First-principles data

DFT (PBEsol) predicts that hcp ruthenium [#194] (+3.38% [0001]/[1-100] shear strain) has a mean nearest-neighbour distance of 2.592 Å, a smallest first-neighbour distance of ruthenium of 2.592 Å and a longest Ru–X distance (X = first-shell neighbor) of 2.691 Å. DFT (PBE) predicts that In2Sr [#194] (+2% strain along [1-100], no Poisson relaxation) has a mean nearest-neighbour distance of 3.169 Å, a smallest first-neighbour distance of indium of 3.053 Å and a longest In–X distance (X = first-shell neighbor) of 3.868 Å. rev-vdW-DF2 predicts that CuZnO2 [P4/nmm] (on the lattice of SnZnO2) has a mean nearest-neighbour distance of 1.966 Å and a ⟨dNN⟩ (Cu site, 4-fold coordination) of 1.960 Å. DFT (PBE) gives Li3SbNi2O6 [C2/c] (+1.5% biaxial strain in the (100) plane, other dimensions held) a mean nearest-neighbour distance of 2.020 Å, a smallest first-neighbour distance of lithium of 1.993 Å and a longest Li–X distance (X = first-shell neighbor) of 2.300 Å. DFT (PBEsol) predicts that Sc3GaAl2N6 [Cm] (+2.25% shear strain between [100] and [001]) has a mean nearest-neighbour distance of 1.957 Å, a smallest first-neighbour distance of scandium of 2.030 Å and a longest Sc–X distance (X = first-shell neighbor) of 2.164 Å. DFT (PBEsol) predicts that CdPb5Te6 [#12] (+2% strain along [100], no Poisson relaxation) has a mean nearest-neighbour distance of 3.130 Å, a smallest first-neighbour distance of cadmium of 3.055 Å and a longest Cd–X distance (X = first-shell neighbor) of 3.134 Å. DFT (PBE) predicts that SnGeSiN4 [#6] (+4.5% (100) biaxial strain, out-of-plane dimension fixed) has a mean nearest-neighbour distance of 1.872 Å, a smallest first-neighbour distance of tin of 2.045 Å and a longest Sn–X distance (X = first-shell neighbor) of 2.175 Å. DFT (PBEsol) gives Ag2Na3 [#123] (+4.5% [100]/[001] shear strain) a mean nearest-neighbour distance of 3.050 Å, a smallest first-neighbour distance of silver of 2.962 Å and a longest Ag–X distance (X = first-shell neighbor) of 3.194 Å. DFT (PBE) gives Al2Ti [#71] (keeping the NiAl2 lattice) a mean nearest-neighbour distance of 2.605 Å and a ⟨dNN⟩ (Ti site, 10-fold coordination) of 2.631 Å. DFT (PBE) predicts that InGaSe2 [I222] (on the lattice of InGaTe2) has a mean nearest-neighbour distance of 2.770 Å and a ⟨dNN⟩ (Se site, 2-fold coordination) of 2.589 Å. DFT (PBE) predicts that ZnBa2S3 [#62] (-1.5% (001) biaxial strain, out-of-plane dimension fixed) has a mean nearest-neighbour distance of 2.632 Å, a smallest first-neighbour distance of zinc of 2.329 Å and a longest Zn–X distance (X = first-shell neighbor) of 2.455 Å. DFT (PBE) predicts that a two-dimensional crystal of Hf3Se5Te (biaxially strained in plane by -2.4%) has a mean nearest-neighbour distance of 2.681 Å, a thickness between the outermost atoms of 3.548 Å, a smallest first-neighbour distance of hafnium of 2.647 Å and a longest Hf–X distance (X = first-shell neighbor) of 2.900 Å.